| Compound | Symmetry | Case | Functional | Remark | Result |
|---|---|---|---|---|---|
| orthorhombic LaCo<sub>2</sub>AsN | #63 | - | HSEsol | - | maximum spin magnetic moment on a single atom 1.953 Bohr magnetons |
| monoclinic GdNbO<sub>4</sub>(010) surface | #15 | 16.5 Å slab | HSE06 | - | maximum spin magnetic moment on a single atom 6.939 Bohr magnetons |
| monoclinic Ni<sub>3</sub>Se<sub>4</sub>O<sub>10</sub>Cl<sub>2</sub> | #12 | - | r2SCAN+rVV10 | not the ground state | maximum spin magnetic moment on a single atom 1.680 Bohr magnetons |
| Fe<sub>2</sub>O<sub>3</sub> | - | thin film exposing the (100) face, about 10 Å thick, with aluminum in place of the outermost iron | r²SCAN | - | maximum spin magnetic moment on a single atom 4.016 Bohr magnetons |
| triclinic MgCu<sub>2</sub>P<sub>2</sub>O<sub>8</sub> | #1 | - | AM05 | doubtful: the run may have ended in a false, metastable or unconverged electronic or spin state | maximum spin magnetic moment on a single atom 0.006 Bohr magnetons |
| Sr2CoTcO6 | I4/m | (100) surface, 10.9 Å film | r²SCAN | not the ground state | maximum spin magnetic moment on a single atom 2.689 Bohr magnetons |
| rhombohedral Li<sub>2</sub>OsCl<sub>6</sub> | #148 | - | N12-SX | - | maximum spin magnetic moment on a single atom 1.641 Bohr magnetons |
| orthorhombic Mg<sub>2</sub>ZnNiO<sub>4</sub> | #65 | - | LDA | not the ground state | maximum spin magnetic moment on a single atom 1.482 Bohr magnetons |
| monoclinic GdS<sub>2</sub> | #14 | bismuth on the sulfur site (next to 5 Gd), 1 of 16 replaced | r²SCAN | - | maximum spin magnetic moment on a single atom 6.837 Bohr magnetons |
| PbFCl-type NdSF | - | - | HSE06 | - | maximum spin magnetic moment on a single atom 2.839 Bohr magnetons |
| tetragonal PuOF(100) surface | #129 | 5.9 Å slab | HISS | - | maximum spin magnetic moment on a single atom 4.360 Bohr magnetons |
| monoclinic NaRuBi<sub>2</sub>O<sub>6</sub>(001) surface | #14 | 4.0 Å slab | HISS | not the ground state | maximum spin magnetic moment on a single atom 1.820 Bohr magnetons |
| monoclinic Rb<sub>2</sub>OsF<sub>2</sub>Br<sub>4</sub> | #12 | - | r2SCAN+D3(BJ)-ATM | - | maximum spin magnetic moment on a single atom 1.145 Bohr magnetons |
| Tl2MnGeCl6 | R-3 | (10-10) surface, 8.3 Å film | HSE06 | not the ground state | maximum spin magnetic moment on a single atom 4.418 Bohr magnetons |
| monoclinic Ba<sub>2</sub>CoB<sub>2</sub>O<sub>6</sub> | #12 | - | HISS | not the ground state | maximum spin magnetic moment on a single atom 2.742 Bohr magnetons |
| CuMoO<sub>4</sub>-III | - | - | optB88-vdW+U | not the ground state | maximum spin magnetic moment on a single atom 0.762 Bohr magnetons |
| zinc-blende MnSe | #216 | - | SCAN | - | maximum spin magnetic moment on a single atom 4.395 Bohr magnetons |
| SrNiF<sub>4</sub> | - | thin film exposing the (010) face, ~7 Å thick, indexed on the ordered crystal's axes, outermost F replaced by Br | HSE12s | - | maximum spin magnetic moment on a single atom 1.794 Bohr magnetons |
| Mg2CeSi2 | P4/mmm | Sr substituting for Ce, 16.7% Sr | PBEsol | - | maximum spin magnetic moment on a single atom 0.634 Bohr magnetons |
| NaNiO2 | P21/c | (010) surface, 6.0 Å film | HSE06 | - | maximum spin magnetic moment on a single atom 1.604 Bohr magnetons |
| orthorhombic Y<sub>2</sub>MnSe<sub>2</sub>S<sub>2</sub> | #74 | - | HSE06 | - | maximum spin magnetic moment on a single atom 4.471 Bohr magnetons |
| rhombohedral NiF<sub>3</sub>(11-20) surface | #148 | 12.0 Å slab | HISS | - | maximum spin magnetic moment on a single atom 0.966 Bohr magnetons |
| monoclinic PbMnBr<sub>4</sub> | #10 | ultrathin sheet, 2L | LDA | - | maximum spin magnetic moment on a single atom 4.339 Bohr magnetons |
| CrBr2 | P42/mnm | (001) surface, 7.5 Å film | PBEsol | - | maximum spin magnetic moment on a single atom 3.700 Bohr magnetons; MAE per atom (> 0 for easy axis) 0.010 meV atom⁻¹; magnetocrystalline anisotropy energy per unit film area (positive for an easy axis) 0.046 mJ/m²; orbital contribution to the magnetic moment of the most magnetic element 0.009 Bohr magnetons |